Calculated properties

Calculations on Pb2Si3C3Sn2 [R3m] (at 16 GPa) with DFT (LDA) yield a cell length a of 3.101 Å, a lattice constant c of 55.52 Å, a density ρ of 8.322 g/cm³, a mean NN distance of 2.156 Å, a shortest center-to-vertex distance in the C coordination polyhedron of 1.793 Å and a d_max from C to its first coordination shell of 2.012 Å.